crystal; space group; case; theory; remark; result
ordered Hf0.5Zr0.5O2; Pc, #7; Ta–C complex (TaHf–CO), an ordered alloy, in its lowest form at each charge; HSE; "its two charges lie on unlike sites or axes; not checked against measurements"; "(-1/-3) charge transition level above the VBM at -1.5% hydrostatic volume change 5.290 eV; (-1/-3) charge transition level above the VBM at +1.5% hydrostatic volume change 5.151 eV; CTL (-1/-3) referenced to the valence band edge, -2% in-plane biaxial strain on (001) 5.270 eV; CTL (-1/-3) referenced to the valence band edge, +2% in-plane biaxial strain on (001) 5.136 eV; (-1/-3) charge transition level above the VBM at -1% strain under uniaxial stress along [100] 5.216 eV; (-1/-3) charge transition level above the VBM at +1% strain under uniaxial stress along [100] 5.218 eV"
beta-Ga2O3; C2/m; Fe on Ga's site next to S on O's site, in its lowest form at each charge; HSE; "the supercell may bias an open shell's anisotropy; not checked against measurements"; "(0/-1) charge transition level above the VBM at -1.5% hydrostatic volume change 3.618 eV; (0/-1) charge transition level above the VBM at +1.5% hydrostatic volume change 3.520 eV; CTL (0/-1) referenced to the valence band edge, -2% in-plane biaxial strain on (001) 3.651 eV; CTL (0/-1) referenced to the valence band edge, +2% in-plane biaxial strain on (001) 3.363 eV; (0/-1) charge transition level above the VBM at -1% strain under uniaxial stress along [100] 3.574 eV; (0/-1) charge transition level above the VBM at +1% strain under uniaxial stress along [100] 3.562 eV"